{"compound": "LiNb3O5F6", "space_group": "C2/c", "system": "(10-1) surface", "method": "r2SCAN", "surface energy γ [J m-2]": 0.44}
{"compound": "Zr6RuOs2", "space_group": "I4/mcm, #140", "system": "(100)-oriented surface", "method": "r2SCAN", "surface energy γ [J m-2]": 2.00}
{"compound": "KSnAsTe", "space_group": "P4/mbm, #127", "system": "(110)-oriented surface", "method": "r2SCAN+rVV10", "surface energy γ [J m-2]": 0.32}
{"compound": "Re3Ni", "space_group": "Pm-3m, #221", "system": "(110)-oriented surface, spin-unpolarized", "method": "PBEsol", "surface energy γ [J m-2]": 3.48}
{"compound": "WRe", "space_group": "P4/nmm, #129", "system": "(103)-oriented surface", "method": "PBEsol", "surface energy γ [J m-2]": 3.52}
{"compound": "YMgAlB6", "space_group": "Pmma, #51", "system": "(210)-oriented surface", "method": "r2SCAN", "surface energy γ [J m-2]": 2.09}
{"compound": "NaSc2AsS2", "space_group": "R-3m, #166", "system": "(01-15)-oriented surface", "method": "r2SCAN", "surface energy γ [J m-2]": 0.65}
{"compound": "Mg2Ni4Cr3Mo3O24", "space_group": "Amm2, #38", "system": "(011)-oriented surface", "method": "r2SCAN", "surface energy γ [J m-2]": 0.96}
{"compound": "Ti6Si2B", "space_group": "P-62m, #189", "system": "(21-30)-oriented surface", "method": "r2SCAN", "surface energy γ [J m-2]": 2.52}
{"compound": "AlTeBr", "space_group": "Pbca, #61", "system": "(001)-oriented surface", "method": "r2SCAN+rVV10", "surface energy γ [J m-2]": 0.10}
{"compound": "CdZnGe2As4", "space_group": "I-4, #82", "system": "(102)-oriented surface", "method": "r2SCAN", "surface energy γ [J m-2]": 0.65}
{"compound": "Pt5Si3", "space_group": "Pbam, #55", "system": "(130)-oriented surface", "method": "r2SCAN", "surface energy γ [J m-2]": 1.32}
{"compound": "Sn4SiTe5", "space_group": "P1, #1", "system": "(111)-oriented surface", "method": "r2SCAN+rVV10", "surface energy γ [J m-2]": 0.38}
{"compound": "Ta5GaSn2", "space_group": "I4/mcm, #140", "system": "(111)-oriented surface", "method": "r2SCAN", "remark": "perhaps lowered by a distortion", "surface energy γ [J m-2]": 2.03}
{"compound": "MgAgSb", "space_group": "F-43m, #216", "system": "(310)-oriented surface", "method": "r2SCAN", "remark": "perhaps lowered by a distortion", "surface energy γ [J m-2]": 0.69}
{"compound": "Na2InGaSn4", "space_group": "P2_1, #4", "system": "(120)-oriented surface", "method": "r2SCAN+rVV10", "remark": "may be polar", "surface energy γ [J m-2]": 0.65}
{"compound": "LaGaO", "space_group": "Cmcm, #63", "system": "(130)-oriented surface", "method": "r2SCAN", "surface energy γ [J m-2]": 0.61}
{"compound": "Ag2SiS3", "space_group": "Imm2", "system": "(121) surface", "method": "r2SCAN+rVV10", "surface energy γ [J m-2]": 0.46}
{"compound": "Si15C16P", "space_group": "I-43m", "system": "(111) surface", "method": "r2SCAN", "surface energy γ [J m-2]": 3.69}
{"compound": "AgSe", "space_group": "Pbca, #61", "system": "(001)-oriented surface", "method": "r2SCAN", "surface energy γ [J m-2]": 0.25}
{"compound": "MgSn3Ge4Te8", "space_group": "R3m, #160", "system": "(11-20)-oriented surface", "method": "r2SCAN+rVV10", "surface energy γ [J m-2]": 0.42}
{"compound": "Ge7Te8", "space_group": "Fm-3m, #225", "system": "(100)-oriented surface", "method": "r2SCAN", "surface energy γ [J m-2]": 0.20}
{"compound": "Cs4Fe3AuAl3H18", "space_group": "P2/m, #10", "system": "(100)-oriented surface, spin-unpolarized", "method": "r2SCAN+rVV10", "surface energy γ [J m-2]": 0.19}
{"compound": "LuBiTe3", "space_group": "Fddd, #70", "system": "(111)-oriented surface", "method": "r2SCAN", "surface energy γ [J m-2]": 0.21}
{"compound": "TlInGaI3", "space_group": "P2_1/m, #11", "system": "(011)-oriented surface", "method": "r2SCAN+rVV10", "surface energy γ [J m-2]": 0.25}
{"compound": "LiTi2O4 spinel", "system": "(311)-oriented surface", "method": "r2SCAN", "surface energy γ [J m-2]": 1.27}
{"compound": "LiLuMg18Se16S4", "space_group": "P4/mmm, #123", "system": "(201)-oriented surface", "method": "r2SCAN+rVV10", "surface energy γ [J m-2]": 0.61}
{"compound": "bcc SF6", "space_group": "Im-3m", "system": "(411) surface", "method": "r2SCAN+rVV10", "remark": "perhaps lowered by a distortion", "surface energy γ [J m-2]": 0.05}
{"compound": "KBaYMoO6", "space_group": "F-43m, #216", "system": "(210)-oriented surface", "method": "r2SCAN", "surface energy γ [J m-2]": 1.15}
{"compound": "ScSnP2", "space_group": "R-3m, #166", "system": "(10-17)-oriented surface", "method": "r2SCAN", "surface energy γ [J m-2]": 0.54}
{"compound": "BeAl2S4", "space_group": "Fd-3m, #227", "system": "(210)-oriented surface", "method": "r2SCAN", "surface energy γ [J m-2]": 0.70}
{"compound": "ReRuB4", "space_group": "P-6m2, #187", "system": "(10-11)-oriented surface", "method": "r2SCAN", "surface energy γ [J m-2]": 3.31}